DFT results

Formula & Space group & Theory & C33 [GPa] & C44 [GPa] & Poisson's ratio (Voigt–Reuss–Hill average) & Longitudinal wave velocity of the polycrystalline aggregate [km/s] & Transverse acoustic velocity vT in polycrystalline form [km/s] & θD from the mean sound velocity [K] \\
\hline
CuAl₅ & I4/mcm & GGA-PBEsol & 162.0 & 42.55 & 0.306 & 6.417 & 3.389 & 446.5 \\